{"formula": "Mg7Zn5", "sg": "C2/m", "xc": "r²SCAN", "product of resistivity and electron mean free path along the least favourable axis [×10⁻¹⁶ Ω m²]": 15.5}
{"formula": "Ca₂TaWO₆", "sg": "#146", "xc": "r2SCAN+U", "conduction-band effective mass parallel to the ab plane [m₀]": 1.8, "effective electron mass in the c direction [m₀]": 1.6}
{"formula": "NaCuZrSe₂S", "sg": "#12", "xc": "r²SCAN", "electron density-of-states effective mass [m₀]": 2.7, "N_c at 300 K [per cm³]": 1.1e+20, "energy of the next conduction band above the lowest one [eV]": 0.06, "effective mass of holes [m₀]": 0.48, "hole DOS mass m_dh [m₀]": 1.5, "effective DOS N_v (T = 300 K) [per cm³]": 4.8e+19}
{"formula": "hafnium carbodiimide", "sg": "#60", "xc": "HSE06", "calculated smallest valence-to-conduction band separation at the same k-point [eV]": 3.86, "calculated fundamental gap including spin–orbit effects [eV]": 3.86, "calculated direct band gap with SOC [eV]": 3.86}
{"formula": "MgCd₂I₆", "sg": "#12", "xc": "r2SCAN+rVV10", "electron effective mass m* [m₀]": 0.61}
{"formula": "Tl₂CeI₄Br₂", "sg": "#12", "xc": "r2SCAN+rVV10", "thallium electric field gradient (V_zz) [×10²¹ V/m²]": -4.76, "thallium electric field gradient (EFG) asymmetry parameter": 0.10, "cerium electric field gradient (V_zz) [×10²¹ V/m²]": -7.16, "cerium electric field gradient (EFG) asymmetry parameter": 0.51, "iodine electric field gradient (V_zz) [×10²¹ V/m²]": -7.70, "iodine electric field gradient (EFG) asymmetry parameter": 0.23}
{"formula": "CaHf₇O₁₅", "sg": "#1", "xc": "r²SCAN", "electron density-of-states effective mass [m₀]": 6.3, "N_c at 300 K [per cm³]": 4e+20, "energy of the next conduction band above the lowest one [eV]": 0.03, "effective mass of holes [m₀]": 2.5, "hole DOS mass m_dh [m₀]": 3.4, "effective DOS N_v (T = 300 K) [per cm³]": 1.6e+20}
{"formula": "Ni3ZnN", "sg": "Pm-3m", "xc": "r²SCAN", "electron occupation of the 3d subshell per nickel atom": 8.8, "centroid of the occupied Ni 3d PDOS (E_F = 0) [eV]": -1.97, "electron occupation of the 3d subshell per zinc atom": 10, "centroid of the occupied Zn 3d PDOS (E_F = 0) [eV]": -7.42, "electron occupation of the 2p subshell per nitrogen atom": 4.3, "centroid of the occupied N 2p PDOS (E_F = 0) [eV]": -6.93}
{"formula": "KCo₅S₈", "sg": "#12", "xc": "r²SCAN", "E_f [eV/atom]": -0.60}
{"formula": "CrRhSe₄", "sg": "#12", "xc": "r2SCAN+rVV10", "first-neighbor distance r(Rh–Se) [Å]": 2.48, "first-neighbor distance r(Cr–Se) [Å]": 2.49}
{"formula": "TlInPo₂", "sg": "#140", "xc": "r2SCAN+rVV10", "V/N [A^3/atom]": 34.5}
{"formula": "Cu2CdGeSeS3", "sg": "Cm", "xc": "r²SCAN", "elastic constant C44 [GPa]": 38.9, "elastic constant C55 [GPa]": 38.4, "elastic constant C66 [GPa]": 17.4, "elastic constant C15 [GPa]": -0.9, "elastic constant C25 [GPa]": 0.5, "elastic constant C35 [GPa]": -0.3}
{"formula": "ordered Ta₀.₅Nb₀.₅Mo", "sg": "#225", "xc": "r²SCAN", "plasma frequency [eV]": 8.08, "root mean square (RMS) electron velocity on the Fermi surface [×10⁵ m/s]": 8.69, "resistivity–mean free path product (ρλ) [×10⁻¹⁶ Ω m²]": 6.81}
{"formula": "FeNi₁₄Sb", "sg": "#123", "xc": "r²SCAN", "magnetic moment [μB per atom]": 0.74}
{"formula": "HfZrZn₁₇", "sg": "#160", "xc": "r²SCAN", "mean ε2 over 800–2500 nm (interband only, no Drude term)": 39}
{"formula": "Y₄TiSi₂O₉F₆", "sg": "#63", "xc": "r²SCAN", "average atomic basin volume of yttrium from Bader analysis [Å³]": 12.1, "average atomic basin volume of titanium from Bader analysis [Å³]": 6.7, "average atomic basin volume of silicon from Bader analysis [Å³]": 2.8, "average atomic basin volume of oxygen from Bader analysis [Å³]": 14.6, "average atomic basin volume of fluorine from Bader analysis [Å³]": 14.3}